Calculated properties

CdAlInGeSbAs<sub>3</sub> in P1, triclinic | DFT-HSE06 | direction-averaged hole mass m<sub>h</sub> (harmonic mean): 0.123 mₑ | alloy formation enthalpy from the Cm parent compounds CdIn<sub>2</sub>GeSbAs<sub>3</sub> and CdAl<sub>2</sub>GeSbAs<sub>3</sub>: -2.054 meV/atom
AsCl2Br in P1 | rVV10 (remark: doubtful: it relaxed to a cell whose proportions differ from the given one's by over 8%) | direction-averaged hole mass m<sub>h</sub> (harmonic mean): 0.693 mₑ | Hill shear modulus: 3.74 GPa | VRH-averaged elastic modulus E: 9.99 GPa | Poisson's ratio from the Hill-averaged bulk and shear moduli: 0.336
monoclinic Ga2SeTeS in Cc, #9 | r2SCAN+D4 | direction-averaged hole mass m<sub>h</sub> (harmonic mean): 0.913 mₑ
Li2Bi2O2SSe in P4mm | rVV10 (remark: doubtful) | direction-averaged hole mass m<sub>h</sub> (harmonic mean): 0.793 mₑ
Ba<sub>3</sub>B<sub>2</sub>Hf<sub>3</sub>O<sub>12</sub> in P-62m, hexagonal | DFT-r2SCAN (remark: doubtful) | direction-averaged hole mass m<sub>h</sub> (harmonic mean): 2.736 mₑ
InGa<sub>2</sub>BAs<sub>2</sub>P<sub>2</sub> in Cm, monoclinic | DFT-PBEsol (remark: doubtful: the gap is so narrow that the bands may be inverted) | direction-averaged hole mass m<sub>h</sub> (harmonic mean): 0.120 mₑ
GeSSe in I2<sub>1</sub>2<sub>1</sub>2<sub>1</sub>, orthorhombic | DFT (LDA) (remark: doubtful: it relaxed to a cell whose proportions differ from the given one's by over 8%) | direction-averaged hole mass m<sub>h</sub> (harmonic mean): 0.410 mₑ | Hill shear modulus: 14.45 GPa | VRH-averaged elastic modulus E: 36.19 GPa | Poisson's ratio from the Hill-averaged bulk and shear moduli: 0.252 | longitudinal acoustic velocity (polycrystalline average): 3.186 km s⁻¹
YGa<sub>4</sub>AlP<sub>6</sub> in P3m1, trigonal | DFT-r2SCAN | direction-averaged hole mass m<sub>h</sub> (harmonic mean): 0.378 mₑ
KLiMgSe<sub>2</sub> in I-4m2, tetragonal | vdW-DF-cx | direction-averaged hole mass m<sub>h</sub> (harmonic mean): 0.938 mₑ
RaB2H6 in R3m | r2SCAN+SOC | direction-averaged hole mass m<sub>h</sub> (harmonic mean): 1.237 mₑ
Sr<sub>2</sub>CdSe<sub>2</sub>F<sub>2</sub> in P-4m2, tetragonal | mTASK (remark: doubtful) | direction-averaged hole mass m<sub>h</sub> (harmonic mean): 0.956 mₑ
Rb<sub>2</sub>Li<sub>2</sub>ZnCdSe<sub>4</sub> in C222, orthorhombic | DFT-r2SCAN | direction-averaged hole mass m<sub>h</sub> (harmonic mean): 0.803 mₑ
gamma-potassium nitrate, +0.5% (10-10) biaxial strain | r2SCAN+D3(BJ) | direction-averaged hole mass m<sub>h</sub> (harmonic mean): 3.384 mₑ | strain energy per atom: -0.107 meV/atom | average in-plane normal stress (+ tensile, − compressive): 0.165 GPa
LaThN<sub>2</sub>I in P2<sub>1</sub>/m, monoclinic | optB88-vdW (remark: doubtful) | direction-averaged hole mass m<sub>h</sub> (harmonic mean): 1.660 mₑ
NaInSnO<sub>4</sub> in I-4, tetragonal | DFT-r2SCAN (remark: doubtful) | direction-averaged hole mass m<sub>h</sub> (harmonic mean): 2.166 mₑ
MgZn<sub>3</sub>Se<sub>4</sub> in P-4m2, tetragonal | r2SCAN+D3(BJ) | direction-averaged hole mass m<sub>h</sub> (harmonic mean): 0.354 mₑ